First-principles data

At the HSE06 level, trigonal MgZn4Se5 (P3m1, no. 156) shows an E_form of -1.0 eV atom⁻¹.
According to r²SCAN+rVV10, monoclinic KBaW3O10 (C2/m, no. 12) (spin-unpolarized) has an E_form of -2.5 eV atom⁻¹.
At the r2SCAN level, tetragonal CaLa4N4 (I4/m, no. 87) shows an E_form of -1.3 eV atom⁻¹.
At the r2SCAN level, 6H-barium ruthenate (P63/mmc, no. 194) shows an E_form of -2.0 eV atom⁻¹.
At the HSE06 level, MgAs2O6 (P-31m) shows an E_form of -1.7 eV atom⁻¹.
At the r²SCAN+rVV10 level, hexagonal Ba3Te2O9 (P63/mmc, no. 194) shows an E_form of -2.2 eV atom⁻¹.
At the r²SCAN+rVV10 level, rhombohedral Tl2Sb3Te6 (R-3m, no. 166) shows an E_form of -0.2 eV atom⁻¹.
At the r²SCAN+rVV10 level, LuGaO3 (P63cm) shows an E_form of -3.1 eV atom⁻¹.
According to r²SCAN+U, SrCaMn(PO4)2 (P-1) has an E_form of -3.0 eV atom⁻¹.
According to r2SCAN, orthorhombic Cu3PTe2S2 (Pmn21, no. 31) has an E_form of -0.1 eV atom⁻¹.
According to r²SCAN+rVV10, CdSnAsP (I212121) has an E_form of -0.2 eV atom⁻¹.
In experiments on Rb2SnCl6 (Fm-3m), the formation enthalpy is -1.761 eV/atom (single crystal, 298 K). At the r2SCAN level, vacancy-ordered double perovskite Rb2SnCl6 (Fm-3m) shows an E_form of -1.8 eV atom⁻¹.
At the r²SCAN+rVV10 level, trigonal LiMgAlF6 (P321, no. 150) shows an E_form of -3.8 eV atom⁻¹.
At the r2SCAN level, cubic CuZn7 (Fm-3m, no. 225) shows an E_form of 0.0 eV atom⁻¹.
At the r2SCAN level, YCrO3 (Pnma) shows an E_form of -3.2 eV atom⁻¹.
According to r2SCAN, orthorhombic CsTbZnO3 (Cmcm, no. 63) has an E_form of -2.5 eV atom⁻¹.